Relaxed structures from a DFT study of these cases:
- the reaction Al* + CO(g) → Al(CO)* at a top Al atom (originally bonded to 3 F and 3 O) on fluorinated α-Al2O3(0001), with 10.2 F per nm²
- the reaction Al(CO)* + 3 F* → Al vacancy + AlF3(CO)(g) at a top Al atom (originally bonded to 3 F and 3 O) on fluorinated α-Al2O3(0001), with 10.2 F per nm²
- the reaction Al* + 3 F* → Al vacancy + AlF3(g) at a top Al atom (originally bonded to 3 F and 3 O) on fluorinated α-Al2O3(0001), with 10.2 F per nm²
- the reaction Al* + 3 F* + CO(g) → Al vacancy + AlF3(CO)(g) at a top Al atom (originally bonded to 3 F and 3 O) on fluorinated α-Al2O3(0001), with 10.2 F per nm²
- a top Al atom (originally bonded to 3 F and 3 O) carrying 1 CO on fluorinated α-Al2O3(0001), with 10.2 F per nm²

They can include metastable forms and reference structures, such as a clean host or a free molecule. Learned potentials proposed many of the starting structures, and made any amorphous part.

A slab (Al56CF28O71), relaxed in r2SCAN+rVV10 with the first 42 atoms held:
156
Lattice="12.5758 0 0 -6.2879 10.891 0 0 0 30" pbc="T T F"
F 8.126 1.446 6.001
F 3.639 3.002 6.001
F -0.848 4.56 6
F 7.23 6.113 6.001
F 2.74 7.672 6
F -1.755 9.225 6
F 6.331 10.783 6
Al 0.031 0.167 7.603
Al 8.114 1.724 7.604
Al 3.624 3.28 7.603
Al -0.867 4.836 7.604
Al 7.217 6.391 7.604
Al 2.726 7.947 7.604
Al -1.766 9.503 7.603
F 8.436 0.029 8.319
F 3.944 1.584 8.319
F -0.547 3.14 8.318
F 7.538 4.697 8.318
F 3.046 6.253 8.318
F -1.445 7.808 8.318
F 6.639 9.364 8.318
O 11.106 0.622 8.385
O 1.325 1.072 8.357
O 6.614 2.178 8.385
O 9.409 2.628 8.357
O 2.123 3.734 8.385
O 4.918 4.184 8.357
O -2.368 5.29 8.385
O 0.427 5.74 8.357
O 5.716 6.846 8.385
O -4.065 7.295 8.357
O 1.225 8.402 8.385
O 4.02 8.852 8.357
O -3.267 9.957 8.384
O -0.472 10.407 8.357
Al 5.508 1.033 9.221
Al 1.017 2.589 9.221
Al 9.102 4.145 9.221
Al 4.61 5.701 9.221
Al 0.118 7.257 9.221
Al -4.372 8.813 9.221
Al 3.712 10.369 9.221
Al 2.672 0.477 9.541
Al 10.751 2.033 9.534
Al 6.249 3.584 9.545
Al -2.726 6.693 9.539
Al 5.358 8.245 9.538
Al 0.867 9.805 9.539
Al 1.765 5.133 9.553
O 4.301 0.104 10.471
O 6.816 0.519 10.488
O 9.616 0.904 10.47
O -0.203 1.67 10.466
O 2.324 2.083 10.493
O 5.125 2.452 10.476
O 7.876 3.23 10.452
O 10.414 3.643 10.485
O 0.623 4.01 10.485
O 3.384 4.778 10.467
O 5.913 5.199 10.472
O 8.714 5.573 10.471
O -1.107 6.337 10.47
O 1.419 6.751 10.489
O 4.219 7.126 10.467
O 6.987 7.893 10.459
O -3.061 8.306 10.481
O -0.265 8.683 10.476
O 2.497 9.439 10.466
O 5.019 9.863 10.485
O -4.749 10.241 10.466
Al 0.03 0.015 11.274
Al 8.083 1.577 11.281
Al 3.611 3.125 11.331
Al -0.892 4.689 11.316
Al 7.183 6.232 11.297
Al 2.712 7.773 11.299
Al -1.778 9.344 11.286
Al 5.386 1.044 11.847
Al 0.903 2.606 11.837
Al 8.938 4.189 11.811
Al 4.465 5.689 11.828
Al -0.006 7.238 11.824
Al -4.484 8.796 11.809
Al 3.588 10.35 11.791
O 8.384 0.141 12.635
O 11.195 0.502 12.611
O 9.171 2.536 12.588
O 4.698 4.057 12.625
O 7.428 4.807 12.638
O 0.2 5.594 12.638
O 5.768 6.74 12.613
O 8.306 7.154 12.627
O 1.284 8.297 12.632
O 3.802 8.71 12.649
O 6.581 9.473 12.621
O -3.189 9.845 12.612
O 1.081 0.958 12.663
O 3.873 1.671 12.651
O 6.696 2.046 12.653
O -0.633 3.212 12.697
O 2.19 3.602 12.663
O -2.306 5.131 12.674
O 2.956 6.358 12.666
O -1.511 7.908 12.66
O -0.671 10.279 12.702
Al 10.717 2.088 13.379
Al 2.711 0.547 13.534
Al 5.452 8.322 13.547
Al 0.966 9.895 13.525
Al -2.667 6.771 13.617
Al 6.28 3.672 13.651
Al 1.809 5.194 13.663
Al 8.042 1.624 13.896
Al -0.953 4.651 13.947
Al 7.104 6.237 13.884
Al 2.602 7.77 13.895
Al -1.873 9.309 13.876
Al 6.223 10.846 13.873
Al 3.536 3.105 13.955
F 7.018 0.398 14.707
O 9.664 1.118 14.686
F 5.103 2.734 14.721
F 8.688 5.684 14.686
O 6.8 7.776 14.722
O -3.007 8.23 14.735
O 5.087 9.715 14.69
F -2.235 10.795 14.716
O 2.5 1.917 14.774
O 7.697 3.128 14.763
F 0.58 4.265 14.769
O 3.196 4.653 14.78
O 5.998 5.148 14.758
O -1.317 6.19 14.78
O 1.481 6.687 14.753
F 4.16 7.247 14.812
F -0.326 8.83 14.827
O 2.286 9.316 14.785
O 10.527 3.47 14.918
O -4.822 10.514 14.875
O -0.389 1.417 15.055
Al 3.597 10.32 15.291
Al 4.487 5.547 15.523
Al -0.027 7.108 15.514
Al -4.528 8.775 15.463
Al 8.881 3.999 15.713
Al 1.285 1.235 15.755
Al 10.717 1.925 16.035
F 10.408 0.225 16.798
F 9.285 2.557 16.845
F 8.822 4.999 17.027
F 4.439 5.817 17.136
F -0.028 7.323 17.135
F -4.553 8.958 17.098
F 1.151 1.458 17.382
C -0.844 2.851 17.693
O -0.514 3.465 18.565

A slab (Al56CF28O71), relaxed in r2SCAN+rVV10 with the first 42 atoms held:
156
Lattice="12.5758 0 0 -6.2879 10.891 0 0 0 30" pbc="T T F"
F 8.126 1.446 6.001
F 3.639 3.002 6.001
F -0.848 4.56 6
F 7.23 6.113 6.001
F 2.74 7.672 6
F -1.755 9.225 6
F 6.331 10.783 6
Al 0.031 0.167 7.603
Al 8.114 1.724 7.604
Al 3.624 3.28 7.603
Al -0.867 4.836 7.604
Al 7.217 6.391 7.604
Al 2.726 7.947 7.604
Al -1.766 9.503 7.603
F 8.436 0.029 8.319
F 3.944 1.584 8.319
F -0.547 3.14 8.318
F 7.538 4.697 8.318
F 3.046 6.253 8.318
F -1.445 7.808 8.318
F 6.639 9.364 8.318
O 11.106 0.622 8.385
O 1.325 1.072 8.357
O 6.614 2.178 8.385
O 9.409 2.628 8.357
O 2.123 3.734 8.385
O 4.918 4.184 8.357
O -2.368 5.29 8.385
O 0.427 5.74 8.357
O 5.716 6.846 8.385
O -4.065 7.295 8.357
O 1.225 8.402 8.385
O 4.02 8.852 8.357
O -3.267 9.957 8.384
O -0.472 10.407 8.357
Al 5.508 1.033 9.221
Al 1.017 2.589 9.221
Al 9.102 4.145 9.221
Al 4.61 5.701 9.221
Al 0.118 7.257 9.221
Al -4.372 8.813 9.221
Al 3.712 10.369 9.221
Al 2.664 0.469 9.546
Al 10.754 2.029 9.537
Al 6.252 3.582 9.543
Al 1.758 5.135 9.55
Al -2.723 6.697 9.533
Al 5.359 8.25 9.541
Al 0.867 9.806 9.541
O 4.297 0.116 10.481
O 6.813 0.525 10.489
O 9.617 0.906 10.469
O -0.204 1.665 10.47
O 2.328 2.075 10.492
O 5.119 2.453 10.486
O 7.876 3.222 10.458
O 10.411 3.646 10.488
O 0.617 4.006 10.475
O 3.39 4.771 10.477
O 5.911 5.19 10.486
O 8.719 5.571 10.46
O -1.107 6.34 10.458
O 1.427 6.752 10.479
O 4.22 7.12 10.468
O 6.986 7.893 10.451
O -3.062 8.306 10.476
O -0.267 8.687 10.474
O 2.496 9.443 10.465
O 5.014 9.864 10.485
O -4.753 10.242 10.468
Al 0.025 0.004 11.314
Al 8.094 1.564 11.277
Al 3.601 3.114 11.296
Al -0.887 4.699 11.319
Al 7.199 6.248 11.286
Al 2.711 7.78 11.295
Al -1.787 9.342 11.295
Al 0.86 2.588 11.829
Al 8.981 4.176 11.792
Al 4.467 5.691 11.83
Al -0.013 7.251 11.814
Al -4.482 8.813 11.822
Al 3.598 10.352 11.802
Al 5.359 1.03 11.86
O 8.37 0.142 12.632
O 11.192 0.496 12.625
O 9.168 2.53 12.608
O 2.151 3.62 12.613
O 7.467 4.825 12.598
O 0.194 5.614 12.608
O 5.768 6.725 12.616
O 8.3 7.158 12.621
O 1.291 8.292 12.621
O 3.802 8.702 12.649
O 6.568 9.471 12.6
O -3.169 9.849 12.603
O 1.08 0.977 12.676
O 3.873 1.675 12.749
O 6.661 2.052 12.667
O -0.661 3.221 12.69
O 4.697 4.005 12.667
O -2.307 5.143 12.67
O 2.96 6.347 12.664
O -1.51 7.908 12.65
O -0.668 10.278 12.697
Al 10.739 2.067 13.441
Al 6.373 3.722 13.486
Al 5.469 8.341 13.545
Al 0.957 9.88 13.527
Al 1.769 5.235 13.631
Al -2.668 6.779 13.619
Al 2.656 0.488 13.664
Al 8.041 1.601 13.896
Al 3.344 3.105 13.866
Al 7.101 6.245 13.895
Al 2.609 7.775 13.892
Al -1.879 9.303 13.879
Al -0.993 4.643 13.957
Al 6.267 10.865 13.952
F 6.993 0.392 14.7
O 9.634 1.112 14.707
O 7.602 3.098 14.746
F 0.586 4.281 14.662
O 5.969 5.063 14.699
F 8.674 5.663 14.671
O 1.488 6.688 14.747
O 6.779 7.757 14.727
O -3.004 8.215 14.722
O 5.084 9.717 14.694
F -2.197 10.788 14.741
O 2.496 1.921 14.843
O 3.203 4.612 14.759
O -1.311 6.191 14.778
F 4.15 7.223 14.816
F -0.313 8.823 14.8
O 2.28 9.314 14.774
O -4.779 10.425 14.764
O 10.474 3.485 14.946
O -0.442 1.482 15.011
Al 3.592 10.309 15.298
Al 4.484 5.535 15.497
Al -0.022 7.104 15.522
Al -4.531 8.785 15.47
Al 8.801 3.968 15.723
Al 1.168 1.738 15.976
Al 10.687 1.912 16.09
F 10.337 0.186 16.811
F 9.222 2.559 16.843
F 0.879 3.17 16.82
F 8.504 4.959 17.004
F 4.477 5.759 17.113
F -0.002 7.393 17.127
F -4.501 8.702 17.105
F 0.974 0.638 17.21
C -0.955 2.359 17.938
O -0.724 2.552 19.015
